| Crystal | System | Theory | Remark | Result |
|---|---|---|---|---|
| bare Mo(110) | reaction [C6H5N]H* + Mo(NtBu)2(NMe2)2 → [C6H5N]Mo(NtBu)2(NMe2)* + HNMe2 (Mo(NtBu)2(NMe2)2 = bis(tert-butylimido)bis(dimethylamido)molybdenum) at a full inhibitor layer of aniline (bound by aniline → C6H6N* + ½ H2; 2.6 per nm²), 1.54 nm² cell | rev-vdW-DF2//r²SCAN+rVV10 | not checked against measurements; from a constrained structure, not a true saddle | apparent barrier (transition state vs. separated reactants) 0.97 eV; energy barrier with respect to the adsorbed state 1.73 eV |
| amorphous SiO2 film surface with an areal OH density of 4.1/nm² | reaction O-[C3H9Si]* + MoO2Cl2 → O-MoOCl2(O[C3H9Si])* at a full inhibitor layer of (diethylamino)trimethylsilane (bound by SiMe3(NEt2) + H* → SiC3H9* + C4H11N; 2.8 per nm²), 1.45 nm² cell | ωB97M-V//r²SCAN+rVV10 | not checked against measurements; one patch of a glass that a learned potential made; the slab has a lower form | apparent barrier (transition state vs. separated reactants) 0.84 eV; energy barrier with respect to the adsorbed state 1.36 eV; final-state energy with products adsorbed, relative to reactants at infinite separation -0.24 eV |
| amorphous Al2O3 with 7.2 OH per nm² | reaction O-H* + Si2H6 → O-SiH2(SiH3)* + H2, 1.11 nm² cell | rev-vdW-DF2//r²SCAN+rVV10 | r2SCAN+rVV10 missed its lab check on barriers; one patch of a glass that a learned potential made; the slab has a lower form | apparent barrier (transition state vs. separated reactants) 0.44 eV |
| hydroxylated m-ZrO2(-111) slab carrying 4.5 bridging OH per nm² | reaction O-H* + Ru(tmm)(CO)3 → O-Ru(CO)3(tmm·H)* (Ru(tmm)(CO)3 = tricarbonyl(trimethylenemethane)ruthenium) at a full inhibitor layer of trimethoxy(propyl)silane (bound by Si(nPr)(OMe)3 + H* → SiC5H13O2* + CH4O; 2.3 per nm²), 1.33 nm² cell | ωB97M-V//r²SCAN+rVV10 | not checked against measurements; from a constrained structure, not a true saddle | apparent barrier (transition state vs. separated reactants) 3.21 eV; energy barrier with respect to the adsorbed state 3.76 eV; TS energy on the inhibited surface relative to that on the uninhibited surface, each at its best site 2.76 eV |
| amorphous Si3N4 with 4.3 NH2 and 4.3 NH per 100 Å² of surface | reaction [C5H7O2]* + Mo(MeCp)(CO)2(NO) → [C5H7O2]Mo(MeCp)(CO)(NO)* + CO (Mo(MeCp)(CO)2(NO) = dicarbonyl(methylcyclopentadienyl)(nitrosyl)molybdenum) at a full inhibitor layer of acetylacetone (enol) (bound by Hacac + NH2* → C5H7O2* + NH3; 3.4 per nm²), 1.16 nm² cell | rev-vdW-DF2//r²SCAN+rVV10 | not checked against measurements; from a constrained structure, not a true saddle; its edge-sharing tetrahedra may be unusually reactive; one patch of a glass that a learned potential made; the slab has a lower form | apparent barrier (transition state vs. separated reactants) 1.07 eV; energy barrier with respect to the adsorbed state 1.63 eV |
| amorphous hydrogenated silicon nitride (SiN:H) with 20 atomic percent hydrogen (simulation cell Si44N62H26) | reaction Si-H + HBr → Si-Br + H2 of one molecule with one Si-H bond, at one 1.47 Å bond picked as typical, with the attacked Si bonded to 1 H and 3 N, and the leaving H to 1 Si | r²SCAN on r²SCAN+rVV10 geometries | barely checked against measurements; the glass is a bond-switching model; probably about 0.2 eV too low, to judge by coupled cluster on molecules; the highest of 2 saddles | energy of the activated complex relative to the free gas and the bare glass 1.76 eV; E_act with respect to the molecule's most favorable state next to the bond 0.82 eV |
| bare Ru(0001) surface | reaction MoO2Cl2 → MoO2Cl* + Cl* at a full inhibitor layer of acetic acid (bound by AcOH → C2H3O2* + ½ H2; 7.6 per nm²), less one molecule per cell,, 1.57 nm² cell | r²SCAN+rVV10 | not checked against measurements; from a constrained structure, not a true saddle; the top may be a constrained point on the way into the layer | apparent barrier (transition state vs. separated reactants) -0.56 eV |
| amorphous MoO3 with 4.1 OH/nm² (model of the native oxide on Mo) | reaction O-H* + HfCp(OMe)3 → O-Hf(C5H5)(OMe)2* + MeOH (HfCp(OMe)3 = (cyclopentadienyl)trimethoxohafnium), 1.46 nm² cell | optB88-vdW//r²SCAN+rVV10 | r2SCAN+rVV10 missed its lab check on barriers; from a constrained structure, not a true saddle; one patch of a glass that a learned potential made | apparent barrier (transition state vs. separated reactants) -1.15 eV |
| amorphous HfO2 film surface with an areal OH density of 6.7/nm² | reaction [C6H5S]* + HfCp(NMe2)3 → NMe2* + [C6H5S]Hf(C5H5)(NMe2)2 (HfCp(NMe2)3 = (cyclopentadienyl)tris(dimethylamido)hafnium) at a full inhibitor layer of benzenethiol (bound by PhSH + OH* → C6H5S* + H2O; 4.2 per nm²), less one molecule per cell,, 1.19 nm² cell | optB88-vdW//r²SCAN+rVV10 | not checked against measurements; from a constrained structure, not a true saddle; one patch of a glass that a learned potential made | apparent barrier (transition state vs. separated reactants) 0.47 eV; energy barrier with respect to the adsorbed state 1.64 eV |
| Si40C44H60 model of a-SiC:H at 42 at% H | reaction Si-Si + HCl → Si-Cl + H-Si of one molecule with one Si-Si bond, at one 2.4 Å bond picked for a low transition state, with the attacked Si bonded to 3 C and 1 Si, and the leaving Si to 3 C and 1 Si at angles of 96°, 101° and 118° to the bond | rev-vdW-DF2 on r²SCAN+rVV10 geometries | barely checked against measurements; the glass is a bond-switching model; probably about 0.2 eV too low, to judge by coupled cluster on molecules | energy of the activated complex relative to the free gas and the bare glass 0.29 eV; E_act with respect to the molecule's most favorable state next to the bond 0.56 eV |
| amorphous SiOCN with 11% H (modelled as Si40O40N18C10H14) | reaction Si-N + H2 → Si-H + H-N of one molecule with one Si-N bond, at one 1.73 Å bond picked as typical, with the attacked Si bonded to 2 O, 1 N and 1 C, and the leaving N to 3 Si at angles of 116° and 118° to the bond | r²SCAN on r²SCAN+rVV10 geometries | barely checked against measurements; the glass is a bond-switching model; probably about 0.2 eV too low, to judge by coupled cluster on molecules; the attacked bond doesn't fully break | energy of the activated complex relative to the free gas and the bare glass 2.74 eV; E_act with respect to the molecule's most favorable state next to the bond 2.79 eV |
| bare W(110) | reaction Hf(NMe2)4 → Hf(NMe2)3* + NMe2* (Hf(NMe2)4 = tetrakis(dimethylamido)hafnium) at a full inhibitor layer of hexanethiol (bound by HexSH → C6H13S* + ½ H2; 6.1 per nm²), 1.48 nm² cell | rev-vdW-DF2//r²SCAN+rVV10 | not checked against measurements; from a constrained structure, not a true saddle; the inhibitors move aside, over an unknown barrier | apparent barrier (transition state vs. separated reactants) 12.91 eV; energy barrier with respect to the adsorbed state 13.24 eV; TS energy on the inhibited surface relative to that on the uninhibited surface, each at its best site 15.91 eV |
| FSG (SiOF) with 7 at.% F (modeled as Si36F8O68) | reaction Si-F + HBr → Si-Br + HF of one molecule with one Si-F bond, at one 1.58 Å bond picked as typical, with the attacked Si bonded to F at 1.58, O at 1.60, O at 1.62 and O at 1.62 Å, and the leaving F to 1 Si | rev-vdW-DF2 on r²SCAN+rVV10 geometries | barely checked against measurements; the glass is a bond-switching model; probably about 0.2 eV too low, to judge by coupled cluster on molecules | energy of the activated complex relative to the free gas and the bare glass 1.55 eV; E_act with respect to the molecule's most favorable state next to the bond 1.92 eV |
| bare Cu(111) surface | reaction Hf(NMe2)4 → C8H23HfN4* + H* (by C-H scission; Hf(NMe2)4 = tetrakis(dimethylamido)hafnium) at a full inhibitor layer of acetic acid (bound by AcOH → C2H3O2* + ½ H2; 6.7 per nm²), less one molecule per cell,, 1.48 nm² cell | optB88-vdW//r²SCAN+rVV10 | not checked against measurements | apparent barrier (transition state vs. separated reactants) 0.17 eV; energy barrier with respect to the adsorbed state 1.14 eV |
| hydrogenated amorphous silicon carbonitride (a-SiCN:H, 21 at.% H, Si46N32C26H28 cell) | reaction Si-C + HF → Si-F + H-C of one molecule with one Si-C bond, at one 2.03 Å bond picked for a low transition state, with the attacked Si bonded to 2 N and 2 C, and the leaving C to 4 Si at angles of 112°, 121° and 131° to the bond | PBE0-D3(BJ) on r²SCAN+rVV10 geometries | barely checked against measurements; the glass is a bond-switching model; this glass's gap and easiest reactions may be those of defects; probably about 0.2 eV too low, to judge by coupled cluster on molecules | energy of the activated complex relative to the free gas and the bare glass 0.30 eV; E_act with respect to the molecule's most favorable state next to the bond 0.33 eV |
| bare TiN(100) | reaction MoCl5 → MoCl4* + Cl* at a full inhibitor layer of acetylacetone (enol) (bound by Hacac → C5H7O2* + ½ H2; 3.4 per nm²), 1.78 nm² cell | optB88-vdW//r²SCAN+rVV10 | not checked against measurements | apparent barrier (transition state vs. separated reactants) -0.78 eV; TS energy on the inhibited surface relative to that on the uninhibited surface, each at its best site 4.28 eV |
| native copper oxide modeled as Cu2O(100) with 5.6 bridging OH nm⁻² | reaction HfCl4 → HfCl3* + Cl* at a full inhibitor layer of butylphosphonic acid (bound by BuPO3H2 + OH* → PC4H10O3* + H2O; 5.6 per nm²), 1.43 nm² cell | r²SCAN+rVV10 | not checked against measurements; a surface atom is drawn up, over an unknown barrier; from a constrained structure, not a true saddle | apparent barrier (transition state vs. separated reactants) 5.58 eV; energy barrier with respect to the adsorbed state 5.90 eV; TS energy on the inhibited surface relative to that on the uninhibited surface, each at its best site 6.81 eV |
| hydrogenated silicon-rich silicon nitride (SRN, a-SiN:H, H atomic fraction 13%) represented by Si52N56H16 | reaction Si-Si + H2O → Si-OH + H-Si of one molecule with one Si-Si bond, at one 2.5 Å bond picked as typical, with the attacked Si bonded to 3 N and 1 Si, and the leaving Si to 3 N and 1 Si at angles of 81°, 109° and 133° to the bond | PBE0-D3(BJ) on r²SCAN+rVV10 geometries | barely checked against measurements; the glass is a bond-switching model; probably about 0.2 eV too low, to judge by coupled cluster on molecules; the attacked bond doesn't fully break | energy of the activated complex relative to the free gas and the bare glass 1.52 eV; E_act with respect to the molecule's most favorable state next to the bond 2.22 eV |
| hydrogenated amorphous silicon carbonitride (a-SiCN:H, 39 at.% H, Si36N22C28H54 cell) | reaction Si-N + HBr → Si-Br + H-N of one molecule with one Si-N bond, at one 1.77 Å bond picked as typical, with the attacked Si bonded to 3 N and 1 C, and the leaving N to 3 Si at angles of 118° and 122° to the bond | rev-vdW-DF2 on r²SCAN+rVV10 geometries | barely checked against measurements; the glass is a bond-switching model; probably about 0.2 eV too low, to judge by coupled cluster on molecules; the highest of 2 saddles | energy of the activated complex relative to the free gas and the bare glass 0.10 eV |
| a-AlN | reaction Al-N + NH3 → Al-NH2 + H-N of one molecule with one Al-N bond, at one 1.9 Å bond picked as typical, with the attacked Al bonded to 4 N, and the leaving N to 4 Al at angles of 112°, 116° and 121° to the bond | PBE0-D3(BJ) on r²SCAN+rVV10 geometries | barely checked against measurements; a learned potential made the glass; other bonds change too; probably about 0.2 eV too low, to judge by coupled cluster on molecules; the search is unsure in glasses with a metal; the attacked bond doesn't fully break | energy of the activated complex relative to the free gas and the bare glass 3.83 eV |
| phosphosilicate glass with one P to eight Si (modelled as Si32P4O74) | reaction Si-O + H2O → Si-OH + H-O of one molecule with one Si-O bond, at one 1.6 Å bond picked as typical, with the attacked Si bonded to 4 O, and the leaving O to 2 Si at an angle of 161° to the bond | rev-vdW-DF2 on r²SCAN+rVV10 geometries | barely checked against measurements; the glass is a bond-switching model; probably about 0.2 eV too low, to judge by coupled cluster on molecules | energy of the activated complex relative to the free gas and the bare glass 1.34 eV; E_act with respect to the molecule's most favorable state next to the bond 1.65 eV |
| a-SrTiO3 | reaction Ti-O + H2O → Ti-OH + H-O of one molecule with one Ti-O bond, lowest found in a search over such bonds | PBE0-D3(BJ) on r²SCAN+rVV10 geometries | barely checked against measurements; a learned potential made the glass; probably about 0.2 eV too low, to judge by coupled cluster on molecules; the search is unsure in glasses with a metal; the molecule may have easier ways to react; the attacked bond doesn't fully break; a higher saddle may lie on the way | energy of the activated complex relative to the free gas and the bare glass -0.64 eV |
| amorphous InGaZnO4 with 6.9 OH per nm² | reaction [C4H9S]* + Ru(tmm)(CO)3 → [C4H9S]Ru(tmm)(CO)2* + CO (Ru(tmm)(CO)3 = tricarbonyl(trimethylenemethane)ruthenium) at a full inhibitor layer of butanethiol (bound by BuSH + OH* → C4H9S* + H2O; 5.2 per nm²), 1.16 nm² cell | rev-vdW-DF2//r²SCAN+rVV10 | not checked against measurements; a higher saddle may lie on the way; from a constrained structure, not a true saddle; one patch of a glass that a learned potential made; the slab has a lower form | apparent barrier (transition state vs. separated reactants) 2.53 eV; energy barrier with respect to the adsorbed state 3.01 eV |